hexagonal beryllium monosulfide (BeS) (space group P63mc, no. 186)
functional: rev-vdW-DF2
density: 2.37 g/cm³
experimental value: BeS (cubic, F-43m): density 2.36 g/cm³ (298 K)

trigonal sodium hexachloroplumbate(IV) (Na2PbCl6) (space group P312, no. 149)
functional: r2SCAN+rVV10
density: 3.27 g/cm³
cohesive energy: 2.92 eV/atom

trigonal CaMg2Sb2 (space group P-3m1, no. 164)
functional: r2SCAN
density: 3.87 g/cm³
experimental value: density 3.95 g/cm³ (Al2CaSi2 type, direct density measurement)

ScHf2C3 (space group I4/mmm)
functional: r2SCAN
density: 9.67 g/cm³
energy above competing phases: 79 meV/atom
cohesive energy: 7.44 eV/atom
states at Fermi level: 0.34 per eV per atom

chalcopyrite magnesium silicon diphosphide
functional: r2SCAN
density: 2.28 g/cm³
experimental value: density 2.296 g/cm³ (chalcopyrite, X-ray)

monoclinic yttrium triamide (Y(NH2)3) (space group P21/c, no. 14)
functional: r2SCAN+D3
density: 2.13 g/cm³
energy above competing phases: 15 meV/atom

hexagonal Pr2PtSi3 (space group P6/mmm, no. 191)
functional: r2SCAN+rVV10
density: 7.34 g/cm³
energy above competing phases: -74 meV/atom
states at Fermi level: 0.43 per eV per atom

trigonal UBe14C8 (space group P-3m1, no. 164)
functional: r2SCAN
density: 4.50 g/cm³
energy above competing phases: 22 meV/atom
cohesive energy: 5.46 eV/atom
states at Fermi level: 0.04 per eV per atom

SrB2S4 (space group Cc)
functional: LDA
density: 2.80 g/cm³

triclinic Cd4Te6O13Cl6 (space group P-1, no. 2)
functional: r2SCAN+D4
density: 5.33 g/cm³
energy above competing phases: -4 meV/atom

NiBe2Zn (space group Fm-3m)
functional: r2SCAN
density: 6.11 g/cm³
energy above competing phases: 95 meV/atom
cohesive energy: 3.62 eV/atom
states at Fermi level: 0.29 per eV per atom

SrPd2P4 (space group I4/mmm)
functional: r2SCAN
density: 5.16 g/cm³
energy above competing phases: 53 meV/atom
states at Fermi level: 0.12 per eV per atom